DFT results

Within ωB97X-D3(BJ), the gas-phase abstraction Ru(CH3)Cp(CO)2 + NH2 → Ru(CH2)Cp(CO)2 + NH3 is found to have an entropy of the doublet transition state relative to the separated reactants at 298 K and 1 bar of -138.2 J/(mol K) and a ΔE_ZPE (doublet TS minus separated reactants) of -1.9 kJ mol⁻¹.